W2Ir3Co3 (Amm2)
functional: GGA-PBEsol
net spin magnetic moment per cell: 4.616 Bohr magnetons
max. atomic spin moment m_s: 0.501 Bohr magnetons

TiCu2Ga(110) slab (Fm-3m), 4.2 Å thick
functional: DFT-LDA
remark: doubtful: it includes the strain energy of another functional's geometry
surface energy: 1.89 J m⁻²

PdPtSi4 (Fdd2)
functional: r²SCAN
mean Pd–neighbor distance (8 nearest neighbors): 2.552 Å

Be3Zn3SeTe5 (P3m1)
functional: M06-SX
calculated maximum gap around the Fermi energy: 2.069 eV
calculated E_LUMO − E_HOMO: 2.069 eV

Ta2RuPt (C2/m)
functional: HSE
calculated band gap E_g: 0.00 eV

La2Ir3Ga (R-3m), neutral Ga vacancy (VGa), periodic cell with 24 atoms
functional: vdW-DF3-opt1
N(E) within ~0.4 eV of E_F: 0.561 states/eV per atom

La2Rh4NiAs3 (C222), Pb dopant on an As site (PbAs) (4-fold site), 1 of 9 replaced
functional: PBEsol+DMFT
largest long-lived d-shell local moment in the paramagnetic state: 0.344 Bohr magnetons
max. d-shell μ_inst: 1.218 Bohr magnetons

SrIrCoB2(100) slab (I-4m2), 5.6 Å thick
functional: r²SCAN+rVV10
WF: 4.04 eV